bixbyite indium sesquioxide, Sn$_\text{In}$-N$_\text{O}$, q = 0, In site (6 × O, 2.18 Å) | r²SCAN | q$_{Bader}$(In) for one atom 3.5 Å from the defect center: 1.93 e | q$_{Bader}$(O) for one atom 3.5 Å from the defect center: -1.28 e | q$_{Bader}$(O) for one atom 3.6 Å from the defect center: -1.29 e | q$_{Bader}$(O) for one atom 3.7 Å from the defect center: -1.29 e | q$_{Bader}$(In) for one atom 4.2 Å from the defect center: 1.93 e
aluminum nitride [P6$_{3}$mc], (10$\bar{1}$0) cleavage with In replacing Al atoms at the fracture plane, hexagonal wurtzite, indium at 1.62 atoms per nm² or 1 per 4 primitive cells in the plane, uncharged cell, to be split between atomic planes 1.79 Å apart exposing Al and N on both surfaces, In embedded in the host before separation | r²SCAN | Bader charge on In: 1.54 e | nearest In–N separation: 2.093 Å | dilation normal to the plane of the sheet: 0.07 Å
ZB indium(III) phosphide, In$_\text{i}$ defect, charge +3, atom: In with 4 P at 2.58 Å and 6 In at 3.17 Å, part of the defect | r²SCAN | net Bader charge on In in the ground state: 0.81 e | In Bader charge variation ΔQ with respect to the perfect lattice: -0.01 e
gaseous indium triiodide (InI3), In atom (bonded to 3 I), isolated molecule | r²SCAN on r²SCAN+rVV10 geometries | net Bader charge of the indium atom in the ground state: 1.09 e | Bader charge on core-ionised In, counting the hole's positive charge: 1.25 e
InGaZnO4 [P2/m], vacancy of O next to a vacancy of O, Ga and Zn ordered in rows, charge +2, on the O site with 1 Zn at 1.98 Å and 3 In at 2.15 to 2.17 Å | r²SCAN (remark: the vacancy's electrons may be shared out unevenly) | average Bader charge of 2 In atoms 1.6 Å from the defect center: 1.35 e | q$_{Bader}$(O) for one atom 2.7 Å from the defect center: -1.28 e | average Bader charge of 3 O atoms 2.8 Å from the defect center: -1.28 e | average Bader charge of 2 In atoms 3.1 Å from the defect center: 1.86 e | q$_{Bader}$(O) for one atom 3.3 Å from the defect center: -1.29 e | q$_{Bader}$(O) for one atom 3.4 Å from the defect center: -1.29 e
In adatom on a free-standing h-BN monolayer with a 21.8° 5-7 grain boundary with B-B bonds, at the site where it settles coming from above | r²SCAN+rVV10 | Bader charge on the In atom: 0.41 e | Hirshfeld moment on In: 0.39 Bohr magnetons | total magnetization: 1 Bohr magnetons | closest In–B distance: 2.64 Å
an extra In atom in amorphous WN, relaxed from the largest voids, mean over sites | r²SCAN (remark: a learned potential made the glass) | net atomic charge of In from Bader analysis, saddle point of the easiest hop: 1.11 e | Bader volume of In at the transition state of the easiest hop: 15.6 Å³ | μ(In) at the saddle point, lowest-barrier hop: 0.0 Bohr magnetons | distance between In and the closest neighboring atom at the saddle point of the lowest-barrier jump: 2.16 Å
single In atom on Se-deficient freestanding monolayer 1H-WSe$_{2}$, two neighbouring Se atoms removed from the top surface, adsorption minimum, atom coming from beneath the sheet | r²SCAN+rVV10 | Bader charge on the In atom: 0.67 e | Hirshfeld moment on In: 0.00 Bohr magnetons | total magnetization: 1 Bohr magnetons | closest In–Se distance: 2.95 Å
CuAu-I ordered InGaAs$_{2}$ [P$\bar{4}$m2], C$_\text{As}$-C$_\text{As}$, (001) layers occupied alternately by In and Ga (in practice a mostly random solid solution), charge q = +2 | r²SCAN (remark: leaves out electrons in basins with no nucleus) | q$_{Bader}$(In) for one atom 1.5 Å from the defect center: 0.54 e | q$_{Bader}$(In) for one atom 2.9 Å from the defect center: 0.81 e | q$_{Bader}$(Ga) for one atom 2.9 Å from the defect center: 0.82 e | q$_{Bader}$(In) for one atom 3.4 Å from the defect center: 0.55 e | q$_{Bader}$(As) for one atom 3.5 Å from the defect center: -0.66 e | average Bader charge of 2 As atoms 3.8 Å from the defect center: -0.69 e
an extra In atom in amorphous silicon oxycarbide with 9% C and no H, charge +1, mean over cells | r²SCAN (remark: the glass is a bond-switching model) | In Bader charge, transition-state configuration of migration: 0.91 e | M$_{tot}$ (migration transition state): 0 Bohr magnetons | nearest-neighbour distance of In at the migration saddle point: 2.47 Å | saddle-point strain energy of the amorphous network during migration: 0.67 eV
single In atom on freestanding graphene containing a 21.8° tilt grain boundary composed of 5-7 rings, at the relaxed adatom position | r²SCAN+rVV10 | Bader charge on the In atom: 0.67 e | closest In–C distance: 2.66 Å
titanium disilicide [Fddd], In$_\text{Si}$ defect | r²SCAN | Bader charge on In: -0.11 e | In magnetic moment: 0.0 Bohr magnetons | Ω$_{rel}$: 11.1 Å³ | nearest In–Si separation: 2.65 Å | nearest In–Ti separation: 2.66 Å
an extra In atom in amorphous InGaZnO4, charge +3, mean over cells | r²SCAN (remark: a learned potential made the glass) | In Bader charge, initial configuration of migration: 1.93 e | M$_{tot}$ (initial state of migration): 0 Bohr magnetons | In nearest-neighbor distance before migration: 2.05 Å | elastic strain energy of the glass network at the start of migration: 4.84 eV
zinc telluride [F$\bar{4}$3m], In_Zn at the (111) intrinsic stacking fault, charge state +1 | r²SCAN | Bader charge on In at the site closest to the fault plane: 0.85 e | nearest-neighbour distance of In at the site closest to the fault plane: 2.799 Å | QTAIM charge of In at a site remote from the fault: 0.84 e | In nearest-neighbour distance far from the fault plane: 2.797 Å